Computed values

Crystal & System & Method & Remark & Mean effective coordination number of Zr & Mean bond length of Zr [Å] & Mean Bader charge of Zr [e] & Mean change in the bond vectors far from the dopants [Å] \\
\hline
vacuum-separated HfO2 (101) slab containing 6 cation planes and constructed from the tetragonal structure (space group P42/nmc) & indexed on a 3.6 × 3.6 × 5.2 Å cell, bare, doped with 1 Zr for Hf per 45 Å² cell, dopants in the middle layers & r²SCAN+rVV10 & not checked against measurements; the doped film is only metastable & 6.9 & 2.161 & 2.70 & 0.00 \\